Formula, System, Functional, Ag–Se nearest-neighbour bond length for charge +1 [Å]
paraguanajuatite (bismuth selenide), point defect Agᵢ, r²SCAN+rVV10, 2.79